Task: estimate the DFT (r2SCAN) result for Au2CdGeTe4 [No. 121] (cell parameters taken from Au2CdSiTe4).
Answer: mean nearest-neighbor separation 2.676 Å and mean Ge-site bond distance (CN = 4) 2.631 Å

Task: estimate the DFT (PBEsol) result for Nb2Se5 [No. 15].
Answer: E_f -0.5 eV per atom

Task: estimate the DFT (PBEsol) result for MoN2Zn [No. 186] (biaxial ε_∥ = +2%, (10-10) plane).
Answer: electronic DOS in a window of about ±0.2 eV centered on the Fermi energy 0.049 states/eV per atom, strain-induced change in total energy 14.49 meV per atom and average in-plane stress (tensile positive) 10.75 GPa

Task: estimate the hybrid DFT (HSE06) result for Cu2IrMn [No. 139].
Answer: net magnetic moment μ 1.1 μB per atom

Task: estimate the r²SCAN+D3(BJ) result for ordered Zr0.5Ti0.5SeTe [No. 156] (uniaxial strain ∥ [11-20]: -1%).
Answer: average lateral strain 0.232 %

Q: What does revTPSS give for β-Y2Si2O7 [C2/m] (+2% biaxial strain in the (001) plane, other dimensions held)?
A: The calculated band gap is 4.8 eV.

Q: What does HISS give for SrCuO6I [P312] (+1.5% uniaxial strain along [1-100])?
A: The max. atomic spin moment m_s is 1.150 μB, the strain-induced change in total energy is 1.588 meV per atom and the uniaxial stress σ (positive in tension) is 2.537 GPa.

Q: What does HSEsol give for GaIn3NSb3 [No. 6]?
A: The mean atomic volume is 27 Å^3/atom.